Calculated properties

r²SCAN predicts that Nd2Ti4O11 [No. 15] has a density of 5.22 g/cm³ and an energy above competing phases of -7 meV/atom.
GGA-PBEsol gives Cr2CN [No. 187] a resistivity at 300 K of a square wire 8 nm wide of 9.6 μΩ cm.
strained cells' stresses (r2SCAN) gives ZnBe4Se5 [No. 160] (temperature: 300, bands: hse06, carriers: holes, doping: 19) a longitudinal modulus, as AMSET was given it of 140 GPa.
G0W0@r2SCAN gives LaAuO2 [No. 194] a least direct gap by G0W0 from r2SCAN of 4.18 eV and an excess of the least direct gap over the band gap by G0W0 from r2SCAN of 0.09 eV.